First-principles data

orthorhombic Mg5Si3 (Fmmm), germanium incorporated on the silicon sublattice (5-fold site), on 1 of 12 sublattice sites
functional: PET-MAD-S 1.6 (machine-learned potential)
ΔE_sub: -0.25 eV

tetragonal Al4Ga3Ba (P4/mmm), germanium incorporated on the gallium sublattice (8-fold site), on 1 of 24 sublattice sites
functional: r2SCAN
ΔE_sub: 0.30 eV

ZrCuGe (P4/nmm), Pt substituting for Cu, 1 in 8
functional: r²SCAN+rVV10
ΔE_sub: -0.85 eV

monoclinic Ga4In3AsSb6 (Cm), sulfur incorporated on the antimony sublattice (site 1 of 6), on 1 of 18 sublattice sites
functional: r2SCAN
remark: doubtful
ΔE_sub: -0.64 eV

tetragonal copper zinc tin selenide (I-42m), scandium incorporated on the copper sublattice, on 1 of 10 sublattice sites
functional: PBEsol
ΔE_sub: -1.88 eV

Ag3PSe4 (Pmn21), Te substituting for P, 1 in 4
functional: r²SCAN+rVV10
ΔE_sub: 1.24 eV

orthorhombic SnRb2As2 (Ibam), germanium incorporated on the arsenic sublattice, on 1 of 12 sublattice sites
functional: MACE-MPA-0+D3(BJ) (machine-learned potential)
ΔE_sub: 0.96 eV

Sc4As3Te (Cmmm), Mo substituting for Sc (next to 5 As and 1 Te), 1 in 16
functional: HSE06
remark: doubtful: it includes the strain energy of another functional's geometry
ΔE_sub: 4.18 eV

trigonal OsHfP (P31m), arsenic incorporated on the phosphorus sublattice (next to 6 Hf and 3 Os), on 1 of 9 sublattice sites
functional: SCAN+rVV10
remark: doubtful: it includes the strain energy of another functional's geometry
ΔE_sub: 0.93 eV

L12 Cu3Pd (Pm-3m), lutetium incorporated on the palladium sublattice, on 1 of 8 sublattice sites
functional: HSE06
ΔE_sub: 0.70 eV

triclinic trizinc diantimonide (P-1), sulfur incorporated on the antimony sublattice (site 2 of 2), on 1 of 12 sublattice sites
functional: r2SCAN
ΔE_sub: -0.38 eV

Cr3Si-type Nb3Si, tin incorporated on the niobium sublattice, on 1 of 24 sublattice sites
functional: r²SCAN+D3(BJ)-ATM
ΔE_sub: 0.53 eV